First-principles data

## HfNbNi2 [No. 123], at 9 GPa
DFT (PBEsol) results
length of lattice vector a: 3.008 Å
c-axis lattice parameter: 6.211 Å
crystallographic density D_x: 11.49 g cm⁻³
mean NN distance: 2.624 Å
shortest center-to-vertex distance in the Ni coordination polyhedron: 2.614 Å
maximum distance from Ni to its first-shell neighbors: 3.173 Å

## In5AlN3As3 [No. 8], +0.75% uniaxial strain along [010]
DFT (PBE) results
length of lattice vector a: 14.72 Å
lattice parameter b: 3.943 Å
c-axis lattice parameter: 8.874 Å
crystallographic density D_x: 5.786 g cm⁻³
mean NN distance: 2.232 Å
shortest center-to-vertex distance in the Al coordination polyhedron: 1.898 Å